First-principles data

- cassiterite (SnO2), tin-site gallium complexed with an interstitial hydrogen atom (Ga_Sn–H_i), charge +1, spin 1/2, about C1 symmetry, nucleus: Sn with 6 O at 2.06 to 2.07 Å, 4.77 Å from the atom with the most spin: PBEsol on HSE06 geometries (remark: the isotropic part lacks core polarization) Fermi contact term of the ¹¹⁹Sn hyperfine interaction 27.1 MHz, axial component b of the tin-119 hyperfine tensor (A∥ = A_iso + 2b) -0.20 MHz
- bare (-111) surface of monoclinic ZrO2, C atom (bonded to 2 C and F) of intact adsorbed hexafluorobutadiene, surface concentration Γ = 0.75 nm⁻²: PBEsol ΔSCF on r²SCAN+rVV10 geometries (remark: not checked against measurements; at best metastable, as a reacted form is lower) C 1s core-level shift (CLS) vs. C bonded to 2 C and F in gas-phase C4F6 -1.93 eV
- adsorbed OH on the (100) surface of rhodium, lateral cell area: 1.16 nm²: RPBE//rev-vdW-DF2 ΔE_f per adsorbate at 0.9 nm^-2 vs. H2O(g) and H2(g), mean 0.13 eV, ΔE_f per adsorbate at 3.4 nm^-2 vs. H2O(g) and H2(g), mean -0.03 eV, ΔE_f per adsorbate at 6.9 nm^-2 vs. H2O(g) and H2(g), mean -0.03 eV, ΔE_f per adsorbate at 10.3 nm^-2 vs. H2O(g) and H2(g), mean 0.20 eV, ΔE_f per adsorbate at 12.0 nm^-2 vs. H2O(g) and H2(g), mean 0.30 eV, ΔE_f per adsorbate at 13.8 nm^-2 vs. H2O(g) and H2(g), mean 0.38 eV
- *(CH3)3CNH2 → *(CH3)3CNH + *H on CH2CHCHCH2*-precovered Mo(110), 1.8 CH2CHCHCH2* nm⁻², lateral cell area: 1.12 nm²: harmonic transition-state theory on r²SCAN+rVV10//rev-vdW-DF2 (remark: the same calculation in rev-vdW-DF2 missed its lab check on clean surfaces' barriers; the layer has a lower arrangement that the search missed; may be too fast, as any rise to the separated fragments isn't counted) log10 k_fwd (s⁻¹) at 200 °C 7.5, log10 k_fwd (s⁻¹) at 300 °C 8.4, log10 k_fwd (s⁻¹) at 400 °C 9.1
- amorphous indium zinc oxide with an atomic In:Zn ratio of 1:3, O atom (bonded to 1 In and 3 Zn; 3.54 Å from the defect) at interstitial H (charge -1; as H on metal; nearest metals Zn at 1.6 Å, Zn at 1.7 Å, Zn at 2.8 Å, Zn at 3.1 Å and Zn at 3.2 Å): LAK on r²SCAN geometries (remark: such values missed their lab check; a learned potential made the glass; usually not the lowest form at this charge; includes a lasting rearrangement of the glass) oxygen-17 quadrupolar coupling C_Q 2.42 MHz
- ordered Hf0.5Zr0.5O2 [Pc], hafnium-site silicon complexed with hafnium-site tantalum (Si_Hf–Ta_Hf), polar orthorhombic phase, Hf and Zr in alternate (001) planes, charge -1, C1 symmetry, atom: the defect's Si, with 3 O as neighbours: RPBE at r²SCAN's lattice Einstein frequency along the stiffest axis (all other atoms fixed) 417 1/cm
- stibnite Sb2S3, antimony-site phosphorus (P_Sb), Wyckoff position 4c, coordinated by 6 S at an average distance of 2.84 Å: r²SCAN+rVV10 with HSE06 band edges (remark: a lower state may be missing) q_max (stable charge states) 2 e, lowest stable charge state -2 e
- Ge-I, substitutional tungsten impurity (W_Ge), overall spin moment 2 μB when the defect charge is 0, 1 μB when it is -1: DD-r²SCAN (remark: the spin is unsure; such values missed their lab check) relaxation energy in charge state 0, from the equilibrium geometry of charge state -1 0.06 eV, Huang–Rhys factor for lattice relaxation after the charge-state change -1 → 0, evaluated in charge state 0 2.9, energy of the effective phonon mode at charge 0, 1D configuration coordinate for the 0/-1 transition 20 meV, relaxation energy in charge state -1, from the equilibrium geometry of charge state 0 0.06 eV, Huang–Rhys factor for lattice relaxation after the charge-state change 0 → -1, evaluated in charge state -1 2.9, energy of the effective phonon mode at charge -1, 1D configuration coordinate for the 0/-1 transition 20 meV
- the gas-phase dissociative ionization e⁻ + CoCp(CO)(thf) → CoCp(thf)⁺ + CO + 2 e⁻, thf: tetrahydrofuran: ωB97M-V//ωB97X-D3(BJ) (remark: not checked against measurements; a ground state's spin is unsure) 0 K thermochemical limit for the reaction 6.68 eV
- the reaction CCHCHCHC* → CCHCHCC* + H* on Al-terminated D023-ZrAl3(110): harmonic transition-state theory on RPBE//rev-vdW-DF2 log10 k_fwd (s⁻¹) at 200 °C 1.9, log10 k_fwd (s⁻¹) at 300 °C 3.8, log10 k_fwd (s⁻¹) at 400 °C 5.2, log10 of the reverse rate constant in s⁻¹ at 300 °C, per site at unit coverages 5.2
- gas-phase proton-transfer reaction WCl2F4 + HCl → WCl3F3 + HF: ωB97M-V//ωB97X-D3(BJ) (remark: this method missed its lab check on transition metals' reaction enthalpies) ΔH of reaction at 298 K 41.9 kJ mol⁻¹, Gibbs free energy of reaction at 100 °C and 1 bar 38.6 kJ mol⁻¹, Gibbs free energy of reaction at 200 °C and 1 bar 37.8 kJ mol⁻¹, Gibbs free energy of reaction at 300 °C and 1 bar 36.9 kJ mol⁻¹, Gibbs free energy of reaction at 400 °C and 1 bar 36.1 kJ mol⁻¹
- amorphous HfO2 surface carrying 6.7 × 10¹⁴ OH/cm², band of the bend of OH bonded to two Hf (the 2nd highest in wavenumber of 7 such; one mode per cell) at the reacting site after the step O-HfCl3* + H2O → O-HfCl2(OH)* + HCl (earlier: HfCl4 binds at O-H and loses Cl as HCl), A_cell = 1.2 nm²: rev-vdW-DF2 (remark: not checked against measurements; one small patch, and a learned potential made the glass; the product may have lower forms) infrared intensity per cell for polarization perpendicular to the surface 0.1 km/mol